Calculated properties

trigonal Hf₂SnSe₆ (space group P-31m) was studied in r²SCAN+D3(BJ), where its elastic constant C33 equals 31.62 GPa, its elastic constant C44 equals 8.50 GPa and its Poisson's ratio (Hill average) equals 0.246. CaPd4In2Sn (space group R-3m) was studied in r²SCAN, where its elastic constant C33 equals 135.0 GPa, its elastic constant C44 equals 20.65 GPa, its Poisson's ratio (Hill average) equals 0.373, its longitudinal speed of sound in a polycrystal equals 3.908 km/s, its transverse speed of sound in a polycrystal equals 1.759 km/s and its elastic Debye temperature equals 223.5 K. tetragonal Rb₂SiH₅F (space group I4mm) was studied in PBEsol, where its elastic constant C33 equals 27.69 GPa, its elastic constant C44 equals 9.66 GPa, its Poisson's ratio (Hill average) equals 0.277, its longitudinal speed of sound in a polycrystal equals 3.404 km/s, its transverse speed of sound in a polycrystal equals 1.891 km/s and its elastic Debye temperature equals 255.5 K. Cs2CuAuC4 (space group P4/mmm) was studied in PBEsol, where its elastic constant C33 equals 325.9 GPa, its elastic constant C44 equals 0.73 GPa and its Poisson's ratio (Hill average) equals 0.304. Within r²SCAN, RbNiO6I (space group P312) (on the lattice of KNiO6I) is found to have an elastic constant C33 of 87.87 GPa, an elastic constant C44 of 28.01 GPa, a Poisson's ratio (Hill average) of 0.300, a longitudinal speed of sound in a polycrystal of 5.361 km/s, a transverse speed of sound in a polycrystal of 2.866 km/s and an elastic Debye temperature of 392.4 K. Within PBEsol, CaIn2Sb (space group P4/mmm) (on the lattice of CaIn2Bi) is found to have an elastic constant C33 of 45.09 GPa, an elastic constant C44 of 12.65 GPa, a Poisson's ratio (Hill average) of 0.341, a longitudinal speed of sound in a polycrystal of 2.914 km/s, a transverse speed of sound in a polycrystal of 1.432 km/s and an elastic Debye temperature of 159.6 K. HfZrTi2Mn2Ru2 (space group P-4m2) was studied in PBEsol, where its elastic constant C33 equals 357.4 GPa, its elastic constant C44 equals 62.12 GPa, its largest spin moment on one atom equals 0.473 μB, its Poisson's ratio (Hill average) equals 0.316, its longitudinal speed of sound in a polycrystal equals 5.645 km/s and its transverse speed of sound in a polycrystal equals 2.926 km/s. Ir2Te (space group P63/mmc) was studied in PBEsol, where its elastic constant C33 equals 280.6 GPa, its elastic constant C44 equals 74.54 GPa, its Poisson's ratio (Hill average) equals 0.365, its longitudinal speed of sound in a polycrystal equals 4.325 km/s, its transverse speed of sound in a polycrystal equals 1.996 km/s and its elastic Debye temperature equals 254.1 K.